DFT results

Within r²SCAN, Ti6Ta2C7 in Fm-3m is found to have a formation energy of -0.94 eV atom⁻¹. The (11-1) surface of Ba16HfOsW6O40 in P1 was studied in r²SCAN (remark: may be polar), where its surface energy equals 0.58 J/m^2. Within RPBE, the (001) facet of Mo2Mn6Si2B3 in Pmmn is found to have an energy of nitrogen adsorption with the revised Perdew–Burke–Ernzerhof (RPBE) functional of -1.47 eV. CsSiCl2F3 in R3 was studied in HSE, where its calculated minimum direct band gap equals 7.49 eV. Within r²SCAN, the (103) facet of BaMgPF in P4/nmm is found to have a surface energy of 0.70 J/m^2. Within r²SCAN, the (312) surface of WPt3 in Cm is found to have a H adsorption energy (r2SCAN) of -0.80 eV, an adsorption energy of OH calculated with the r²SCAN functional of -1.34 eV and an E_ads(H) − E_ads(OH) (r²SCAN) of 0.54 eV. BeCoAlO4 in P4122 was studied in r²SCAN, where its mean atomic volume equals 8.1 Å³/atom. Within r²SCAN, GePoO4 in I41/amd (remark: with spin-orbit coupling) is found to have a decomposition energy ΔE_d (compound minus competing phases) of 50 meV/atom. CNAS (Ca3Al3NbSi2O14) was studied in HSE, where its magnetic moment equals 0.00 Bohr magnetons per atom. Within r²SCAN, RbNaDy2O4 in P63mc (remark: 4f moments left out) is found to have a magnetic moment of 0.00 Bohr magnetons per atom. SnAs2O7 in P212121 was studied in r²SCAN, where its magnetic moment equals 0.00 Bohr magnetons per atom. Within r²SCAN, NaHf5Ti2Si7Te7 in C2/m is found to have a magnetic moment of 0.00 Bohr magnetons per atom. Within r²SCAN, the (20-23) facet of TiCo6Ge6 in P6/mmm is found to have a surface energy of 1.71 J/m^2. Cu3AsSe2S2 in C2 was studied in r²SCAN, where its mean atomic volume equals 19.7 Å³/atom. Bi3SbTe6 in P21/m was studied in HSE, where its calculated minimum direct band gap equals 1.00 eV. The (100) facet of Ag3TaTe4 in P-43m was studied in r²SCAN, where its surface energy equals 0.29 J/m^2. Within r²SCAN+rVV10, Zr8P3S9 in R-3m is found to have a calculated E_g of 0.00 eV. MnWO4 in P2/c was studied in r²SCAN, where its shear modulus equals 56 GPa and its Young's modulus of elasticity equals 149 GPa. The (010) facet of CsBaAu3 in Cmcm was studied in r²SCAN, where its electron work function equals 1.30 eV. TiNb15Co16Ge12Si4 in Pm was studied in r²SCAN, where its magnetic moment equals 0.00 Bohr magnetons per atom. The (311) facet of Sc4SnO in C2/c was studied in r²SCAN (remark: perhaps lowered by a distortion), where its surface energy equals 1.29 J/m^2. Within r²SCAN, Na3La8CuNb4O24 in P-1 is found to have a mean atomic volume of 13.7 Å³/atom. Within r²SCAN, the (10-1) facet of La2NiCu2 in C2/m (nonmagnetic calculation) is found to have a surface energy of 1.04 J/m^2. Within HSE, Na2Zn7Sn2As8 in Pm is found to have a calculated E_g of 0.34 eV.